Calculated properties

Compound, System, Theory, Remark, Bonded Si–N distance [angstrom], Minimum bond distance r_min(Si–C) [angstrom], Longest Si–C bond length [angstrom], Height above the topmost non-hydrogen atom of the adsorbate-free surface [angstrom]
"fluorinated wurtzite ZnO(10-10) slab, 11.9 F per nm²", "Si atom (bonded to N and 3 C) of intact adsorbed SiMe3(NMe2), adsorbed at a surface density of 0.75 × 10¹⁴ per cm²", r2SCAN+rVV10, "the surface is metastable, as it has a lower form; a bond of the surface opens", 1.83, 1.86, 1.87, 2.4